DFT results

When a chlorine dopant on an oxygen site (ClO) (site 1 of 2) in Na5NpO6 (C2/m, monoclinic) (substituted fraction x = 1/18) is calculated with r²SCAN, the calculated gap between filled and empty levels is 0.564 eV. When IrBiSb (P-1, triclinic) is calculated with r²SCAN, the calculated gap between filled and empty levels is 0.137 eV. When a neutral Ta-on-Li antisite in LiTaIrAl (F-43m) (32-atom cell) is calculated with GGA-PBEsol (remark: doubtful: the moment doesn't fit the electron count, so bands are partly filled on this k-mesh), the calculated gap between filled and empty levels is 0.000 eV. We ran HISS on K2NiBr5 (I4mm) and found that its calculated gap between filled and empty levels is 0.861 eV and its largest spin moment on one atom is 1.289 μB. When an aluminum dopant on a germanium site (AlGe) (site 7 of 11) in ordered Sn0.125Ge0.6875Si0.1875 (Pm, monoclinic) (substituted fraction x = 1/22) is calculated with DFT-LDA, the calculated gap between filled and empty levels is 0.000 eV. When a nitrogen dopant on a sulfur site (NS) in ordered W0.75Mo0.25S0.5Se1.5 (P-6m2, hexagonal) (substituted fraction x = 1/6) is calculated with DD-RSH-CAM (remark: doubtful: the moment doesn't fit the electron count, so bands are partly filled on this k-mesh), the calculated gap between filled and empty levels is 0.000 eV, the net spin moment of the cell is 0.778 μB and the largest spin moment on one atom is 0.171 μB. We ran PBEsol+D3(BJ) on Bi substituting for Te (next to 4 Cd) in Cd2Zn2SeTe3 (P-4m2) (1 in 12) and found that its calculated gap between filled and empty levels is 0.000 eV. We ran HSE on LaAgCu2F8 (C2, monoclinic) and found that its calculated gap between filled and empty levels is 0.000 eV. When Ba6Ni2SiO7 (P1, triclinic) (dopants far apart) is calculated with GGA-PBEsol, the calculated gap between filled and empty levels is 0.000 eV. We ran DD-r²SCANH on a phosphorus dopant on a selenium site (PSe) (site 2 of 3) in Ba6SSe5 (C2/m, monoclinic) (substituted fraction x = 1/15) and found that its calculated gap between filled and empty levels is 2.021 eV, its net spin moment of the cell is 1 μB and its largest spin moment on one atom is 0.719 μB. When a tantalum dopant on a zirconium site (TaZr) in ZrPdSi (Pnma, orthorhombic) (substituted fraction x = 1/8) is calculated with r²SCAN-L, the calculated gap between filled and empty levels is 0.000 eV. When an antimony dopant on a tellurium site (SbTe) in ordered HgS0.5Te0.5 (P-4m2, tetragonal) (substituted fraction x = 1/8) is calculated with HSE, the calculated gap between filled and empty levels is 0.000 eV. We ran LAK on a neutral molybdenum monovacancy (VMo) (site 1 of 4) in MoO3 (P1, triclinic) (32-site supercell) and found that its calculated gap between filled and empty levels is 1.237 eV. We ran SOGGA on ordered In0.75Ga0.25P0.5Sb0.5 (P3m1, trigonal) and found that its calculated gap between filled and empty levels is 0.000 eV. We ran HSE on a neutral fluorine monovacancy (VF) (site 1 of 3) in SrCrF5 (C2/c, monoclinic) (28-site supercell) and found that its calculated gap between filled and empty levels is 1.359 eV, its net spin moment of the cell is 13 μB and its largest spin moment on one atom is 2.797 μB. When a zinc dopant on a lithium site (ZnLi) (site 2 of 3) in Li5HF4 (R-3m, rhombohedral) (substituted fraction x = 1/20) is calculated with RS-DDH, the calculated gap between filled and empty levels is 3.338 eV, the net spin moment of the cell is 1 μB and the largest spin moment on one atom is 0.066 μB.